{"compound": "GeO2–SnO2 alloy (5% SnO2) doped with In to 10^15 cm⁻³, grown at 800 °C, anion share 1 and a hydrogen partial pressure of 10^0 bar, with a post-growth anneal at 750 °C", "method": "VASP (PBEsol with hybrid band edges)", "remark": "hydrogen from H2 or its compound with the anion, whichever gives it the lower chemical potential", "acceptor level above the valence band maximum [eV]": 0.118}
{"compound": "SnS, doped with 10^20.2 cm⁻³ Li, grown at 600 °C with anion share 1 and 10^−2.5 bar of hydrogen, annealed at 275 °C", "method": "HSE (33% exact exchange)", "remark": "hydrogen from H2 or its compound with the anion, whichever gives it the lower chemical potential", "acceptor level above the valence band maximum [eV]": 0.00139}
{"compound": "Cu2O doped to 10^18 cm⁻³ with nitrogen, grown at 900 °C in 10^−2 bar of hydrogen with the anion chemical potential a fraction 0.2 of the way from the anion-poor to the anion-rich limit, and subsequently annealed at 400 °C", "method": "VASP (PBEsol)", "remark": "hydrogen from H2 or its compound with the anion, whichever gives it the lower chemical potential", "acceptor level above the valence band maximum [eV]": 0.145}
{"compound": "InP doped to 10^17.05 cm⁻³ with magnesium, grown at 800 °C in 10^−4 bar of hydrogen with the anion chemical potential a fraction 0.7 of the way from the anion-poor to the anion-rich limit, and subsequently annealed at 600 °C", "method": "HSE (33% exact exchange) defect calculations", "acceptor level above the valence band maximum [eV]": 0.0331}
{"compound": "4H-SiC:Al ([Al] = 10^19.2 cm⁻³, growth temperature 1600 °C, anion share 1)", "method": "HSE06 with PBEsol spin-orbit shift and charged-cell correction", "acceptor level above the valence band maximum [eV]": 0.213}
{"compound": "ZnTe with As impurities at 10^19.95 cm⁻³, grown at 1000 °C under conditions corresponding to 0.22 on a scale from anion-poor (0) to anion-rich (1)", "method": "HSE (33% exact exchange) with PBEsol spin-orbit shift", "acceptor level above the valence band maximum [eV]": 0.0481}
{"compound": "cubic GaN:Mg (N_Mg = 10^16 cm⁻³, T_growth = 1000 °C, anion share = 1)", "method": "HSE (33% exact exchange)", "acceptor level above the valence band maximum [eV]": 0.351}
{"compound": "900 °C-grown Si_(1−x)Ge_x:Ga (x = 20%, Ga concentration 10^20 cm⁻³)", "method": "HSE (25% exact exchange in Si, 33% in Ge)", "acceptor level above the valence band maximum [eV]": 0.0430}